{"compound": "YCu3Sc2S6", "space_group": "R3, #146", "method": "at 0 K, r²SCAN", "max. clamped EO coefficient rij [pm/V]": 4.62, "max. n³r^S/ε (ε parallel to the field) [pm/V]": 10.34, "maximum clamped electro-optic figure of merit n³r [pm/V]": 120.1}
{"compound": "InSbSeS2", "space_group": "Pnma, #62", "method": "r²SCAN+rVV10", "density ρ [g/cm³]": 5.10, "energy relative to competing phases [meV per atom]": 8, "cohesive energy [eV per atom]": 3.37}
{"compound": "Rh8Zn3Si5", "space_group": "Pm", "method": "r2SCAN", "magnetic moment per atom [Bohr magnetons per atom]": 0.00}
{"compound": "ZnCoS2", "space_group": "P-4m2, #115", "method": "r²SCAN+rVV10", "mean atomic volume [Å^3/atom]": 18.6}